Calculated properties

When the TiN gate on 1.8-nm-thick HfO2 and 0.7-nm-thick SiO2 with a capping plane containing 1 Ti and an oxygen plane containing 2 N is calculated with drift-diffusion with the PBEsol/HSE06 barrier, the VT is -0.0456 V.